| Compound | Space group | Theory | Lattice constant a [Å] | Lattice constant c [Å] | Density [g/cm³] | Mean distance to the nearest neighbour [Å] | Shortest distance from Pd to its first shell of neighbours [Å] | Longest distance from Pd to its first shell of neighbours [Å] |
|---|---|---|---|---|---|---|---|---|
| Pd₂Pb | No. 194 | DFT (r2SCAN) | 4.660 | 5.751 | 12.90 | 2.752 | 2.690 | 3.050 |